DFT results

Task: estimate the DFT-PBEsol result for the (11-20) surface of Ca4Sb2Se [P-6m2] (12.4 Å film).
Answer: ionization energy 3.65 eV

Task: estimate the DFT-PBE result for the (010) surface of Li3Zn2SbO6 [C2/m] (13.7 Å film).
Answer: ionization energy 5.62 eV

Q: What does DFT-HSE06 give for the (11-20) surface of MgZnO2 [P3m1] (6.6 Å film)?
A: The ionization energy is 6.96 eV.

Q: What does PBE0 give for the (11-20) surface of Ga5P3As2 [R3m] (7.9 Å film)?
A: The ionization energy is 5.97 eV.

Task: estimate the PW91 result for the (10-10) surface plane of wurtzite H4NF (t_film = 3.8 Å).
Answer: ionization energy 6.69 eV

Task: estimate the DFT-PBE result for the (111) surface plane of antifluorite K2Te (t_film = 4.8 Å).
Answer: ionization energy 3.40 eV

Q: What does rev-vdW-DF2 give for a 2D sheet of ordered In0.5Ga0.5Se?
A: The ionization energy is 6.12 eV.

Task: estimate the HSE06@PBE result for the (110) surface of thortveitite-type Mg2As2O7 [C2/m] (15.5 Å film).
Answer: ionization energy 9.03 eV

Q: What does DFT-PBEsol give for the (100) surface plane of alpha-cristobalite-like CO2 (t_film = 6.0 Å)?
A: The ionization energy is 8.30 eV.

Task: estimate the vdW-DF-cx result for a sheet of MnBi2Te4 [R-3m] (1 layer).
Answer: ionization energy 4.84 eV

Task: estimate the HSE06@PBE result for a 2D sheet of ZrOS [P3m1] (thickness of 2 layers) (remark: doubtful).
Answer: ionization energy 3.66 eV

Task: estimate the DFT-PBEsol result for the (11-20) surface plane of VNbN2 [P3m1] (t_film = 6.1 Å).
Answer: ionization energy 4.26 eV

Q: What does DFT-PBEsol give for the (0001) surface plane of Gd2O3 [R-3c] (t_film = 7.5 Å)?
A: The ionization energy is 3.28 eV.

Q: What does DFT-HSE06 give for a 2D sheet of AlBN2?
A: The ionization energy is 6.13 eV.

Q: What does PBE+D3 give for a sheet of BiSbTe3?
A: The ionization energy is 5.21 eV.

Q: What does DFT-PBE give for the (11-20) surface plane of ordered In0.5Ga0.5Sb [P3m1] (t_film = 11.1 Å)?
A: The ionization energy is 4.62 eV.

Task: estimate the vdW-DF2 result for the (11-20) surface plane of Al3As2Sb [P3m1] (t_film = 6.2 Å).
Answer: ionization energy 5.15 eV

Task: estimate the DFT-PBEsol result for a sheet of GaS.
Answer: ionization energy 6.27 eV

Task: estimate the DFT-PBE result for a 2D sheet of GeS.
Answer: ionization energy 5.09 eV

Task: estimate the optB86b-vdW result for the (110) surface plane of Ge2N2O [Cmc2_1] (t_film = 19.7 Å).
Answer: ionization energy 6.70 eV

Task: estimate the revPBE result for the (010) surface of Sc2GaN3 [Immm] (8.9 Å film).
Answer: ionization energy 3.91 eV

Task: estimate the HSE06@PBE result for a 2D sheet of ordered SnS0.5Se0.5 [Pmc2_1] (1L).
Answer: ionization energy 4.75 eV

Task: estimate the optB88-vdW result for the (11-20) surface plane of SnCdAs2 [R-3m] (t_film = 4.0 Å).
Answer: ionization energy 5.33 eV

Q: What does SCAN give for the (010) surface plane of ordered Hg0.4Zn0.6S0.8Se0.2 [Imm2] (t_film = 5.9 Å)?
A: The ionization energy is 5.54 eV.

Q: What does r2SCAN+D3(BJ)-ATM give for the (11-20) surface plane of PtKCsCl3Br3 [R3m] (t_film = 11.2 Å)?
A: The ionization energy is 6.95 eV.

Task: estimate the DFT (LDA) result for the (11-20) surface plane of GaAgNBr [R3m] (t_film = 10.0 Å).
Answer: ionization energy 6.46 eV

Task: estimate the DFT-PBEsol result for the (001) surface of Mg2ZnO3 [Immm] (4.5 Å film).
Answer: ionization energy 3.95 eV

Q: What does PBE+D3 give for a 2D sheet of SbBr3 [C2/m] (thickness of 2 layers)?
A: The ionization energy is 6.59 eV.

Q: What does DFT (LDA) give for the (11-20) surface plane of GaHgScO4 [R3m] (t_film = 5.0 Å)?
A: The ionization energy is 7.05 eV.

Task: estimate the DFT-PBEsol result for the (010) surface plane of marcasite-type OsP2 (t_film = 5.9 Å).
Answer: ionization energy 5.12 eV

Task: estimate the PBEsol+D3 result for the (10-10) surface plane of 4H-SiC (10.7-Å-thick slab passivated with hydrogen).
Answer: ionization energy 5.02 eV

Q: What does DFT-PBEsol give for a 2D sheet of ordered HfTe0.5Se0.5S?
A: The ionization energy is 5.42 eV.